DFT results

Within GGA-PBEsol, the (010) surface of NaAlO2 (space group Pna21) (10.6 Å film) is found to have an ionization energy of 5.7 eV.

Within PET-OMat-S (machine-learned potential), a (11-20)-oriented surface of titanium nickel silicide TiNiSi4 (space group R-3m, rhombohedral) (7.3 Å thin film) is found to have a surface formation energy of 1.4 J/m².

Within r²SCAN+D3(BJ)-ATM, a (010)-oriented surface of indium oxide In2O3 (space group Pbcn, orthorhombic) (8.3 Å thin film) is found to have a surface formation energy of 1.7 J/m².

The (010) surface of NiSi (space group Pmmn) (8.2 Å film) was studied in PW91, where its E_vac − E_F equals 4.9 eV. As measured, NiSi (Pnma) has a work function of 4.82 eV.

Cesium-site barium in vacancy-ordered double perovskite Cs2SnCl6 (space group Fm-3m, cubic) (sublattice concentration 1/8) was studied in SevenNet-0 (machine-learned potential), where its substitution energy E_sub equals -2.0 eV.

Within GGA-PBEsol, a (010)-oriented surface of platinum palladium silicide PtPd5Si3 (space group Amm2, orthorhombic) (22.2 Å thin film) is found to have an E_vac − E_F of 4.8 eV.

Within DFT-LDA, a 2D sheet of calcium chloride CaCl2 (space group R-3m, rhombohedral) (number of layers: 2) is found to have an ionization energy of 8.0 eV.

Within PBE+D3(BJ), a sheet of PdPtAsI (space group R3m) (3 layers) is found to have a computed electronic band gap of 0.0 eV.

Within GGA-PBE, a (11-20)-oriented surface of CoAg intermetallic (space group R-3m, rhombohedral) (6.8 Å thin film) is found to have an E_vac − E_F of 4.3 eV.

A (11-20)-oriented surface of Al2PAs (space group R3m, rhombohedral) (7.9 Å thin film) was studied in rev-vdW-DF2, where its ionization energy equals 5.8 eV.

A (010)-oriented surface of Cd3ZnSSe3 (space group Cm, monoclinic) (10.4 Å thin film) was studied in WC (remark: doubtful: it includes the strain energy of another functional's geometry), where its surface formation energy equals 0.3 J/m².

Within DFT-LDA, a (11-20)-oriented surface of scandium aluminum nitride ScAlN2 (space group R3m, rhombohedral) (9.7 Å thin film) is found to have an ionization energy of 4.5 eV.

Within GGA-PBEsol, a (001)-oriented surface of rock-salt NaH (16.8 Å thin film) is found to have a conduction band minimum below the vacuum level of 0.9 eV.

A neutral indium-site vacancy in indium gallium telluride InGaTe2 (space group R-3m, rhombohedral) (28 atoms per supercell) was studied in PBE+D3(BJ), where its average DOS within approximately ±0.4 eV of the Fermi level equals 0.355 states/eV per atom.

A (100)-oriented surface of FeSeS (space group Pmn21, orthorhombic) (5.2 Å thin film) was studied in GGA-PBEsol (remark: doubtful), where its ⟨d_NN⟩ equals 2.121 Å, its slab thickness d between the centres of the outermost atoms equals 3.541 Å and its smallest interatomic separation equals 2.038 Å.

TaNb2Si9C12 (space group P31m) was studied in DFT-LDA (remark: doubtful: it includes the strain energy of another functional's geometry), where its ΔE_mix vs. P3m1 TaSi3C4 and P3m1 NbSi3C4 equals 0.147 meV atom⁻¹.